Simulation summary

| formula | symmetry | case | theory | result |
|---|---|---|---|---|
| CuAsF6 (copper(I) hexafluoroarsenate) | #148 | no spin | r2SCAN meta-GGA | density 4.05 g/cm³; cohesive energy 3.48 eV/atom; states at Fermi level 0.266 per eV per atom |
| ZnV3O6 | #146 | - | r2SCAN meta-GGA | formation energy -2.44 eV/atom |